compound & space group & system & functional & remark & result \\
\hline
MgP$_{2}$SnS$_{6}$ & C2, monoclinic & two-dimensional (2D) nanosheet, 1L & rev-vdW-DF2 & - & electron effective mass 0.71 m_e \\
TiMo$_{3}$S$_{8}$ & P$\bar{6}$m2, hexagonal & neutral S vacancy (site 4 of 4), 36-atom cell, μ$_{i}$ = μ$_{i}$(pure element) & PET-MAD-S 1.6 (machine-learned potential) & doubtful: it includes the strain energy of another functional's geometry & energy of formation 2.86 eV \\
Hf$_{3}$VN$_{4}$ & C2/m, monoclinic & - & MACE-MPA-0 (machine-learned potential) & - & volume per atom 11.0 Å³/atom \\
Zr2SiGe & Pmn21 & (010) surface, 7.0 Å film & r2SCAN & doubtful & DOS within ~0.2 eV of E$_{F}$ 0.403 states/eV per atom \\